First-principles data

beta-silicon nitride, complex formed by a C-for-Si substitution and a C-for-N substitution (CSi–CN), charge +2, C1 but nearly Cs symmetry; PBEsol at r2SCAN's lattice; ⟨d(C–N)⟩ (2 neighbors, defect C with the smaller minimum C–N distance): 1.371 Å; length of the C-N bond (the defect's 3rd shortest): 1.434 Å
h-boron nitride, complex formed by a C-for-N substitution and a C-for-B substitution (CN–CB), at the measured lattice, charge +1, C2v symmetry; PBEsol; mean C–N bond length (2 bonds, defect C atom nearest to N): 1.379 Å; C–C bond length at the defect: 1.412 Å